Simulation summary

r2SCAN predicts that Mn substituting for Nb in NbCoAl in I4mm (1 in 9) (remark: doubtful) has a largest spin moment on one atom of 3.693 μB.
HSE06 predicts that a niobium atom occupying a tungsten lattice site in Pt3W in P63/mmc (substituted fraction x = 1/6) has a density of states within about 0.4 eV of the Fermi level of 0.390 states/eV per atom.
PBEsol predicts that a hafnium atom occupying a scandium lattice site in In5PdSc in P4/mmm (substituted fraction x = 1/4) has a substitution energy of 1.14 eV.
HSE12s predicts that an ultrathin sheet of Nb3TeI7 in P3m1 (2-layer slab) has a calculated band gap of 0.72 eV.
PBEsol predicts that Na3Sr2CaSb2Bi in Amm2 has a lowest optical phonon at the zone centre (negative if imaginary) of 64.68 cm⁻¹.
r2SCAN predicts that Ga4P2NSb in Cm has a lattice constant a of 6.575 Å, a lattice constant b of 3.806 Å, a lattice constant c of 12.71 Å, a density of 4.978 g/cm³, a mean distance to the nearest neighbour of 2.244 Å and a mean distance from N to its 4 nearest neighbours of 2.170 Å.
PBEsol gives Nb substituting for W in BaW2O6 in C2/m (1 in 8) a density of states within about 0.4 eV of the Fermi level of 0.213 states/eV per atom.
PBEsol+DMFT predicts that Heusler AlCo2Ti in Fm-3m has a largest lasting moment of a d shell in the paramagnet of 0.360 μB, a largest instantaneous moment of a d shell of 1.583 μB and a mass enhancement of the quasiparticles of 1.676.